Computed values

When AcScMoO6 (P312) is calculated with DFT-r2SCAN, the calculated bandgap is 2.86 eV. We ran DFT-r2SCAN on BaLaCuO2(BO3) (No. 100) and found that its effective mass of electrons is 0.99 m_0. We ran DFT-r2SCAN on La2CoAl8 (No. 123) and found that its modulus of rigidity (G) is 62.8 GPa, its Young modulus is 149 GPa, its Poisson's ratio (μ) is 0.19, its crystal density is 4.24 g cm⁻³, its bulk modulus B is 79.1 GPa and its universal anisotropy index (5G_V/GR + KV/KR − 6) is 0.02. We ran DFT-r2SCAN on BaGdCuO2(BO3) (No. 100) and found that its first-neighbor distance r(B–O) is 1.38 Å, its first-neighbor distance r(Cu–O) is 1.92 Å, its first-neighbor distance r(Gd–O) is 2.43 Å and its first-neighbor distance r(Ba–O) is 2.77 Å. When Ti2MnGa2 (No. 127) is calculated with DFT-r2SCAN, the ρλ product along the least favorable axis is 21.5 ×10⁻¹⁶ Ω m² and the spin polarization P of the electric current is 5 %. We ran DFT-r2SCAN on LaNi4Cu (No. 65) and found that its ρλ product along the least favorable axis is 19.0 ×10⁻¹⁶ Ω m² and its spin polarization P of the electric current is 12 %. When Cs2KInCl6 (No. 225) is calculated with r²SCAN+rVV10, the calculated bandgap is 4.37 eV. When PbPtBr6 (No. 15) is calculated with r²SCAN+rVV10, the effective mass of electrons is 1.40 m_0.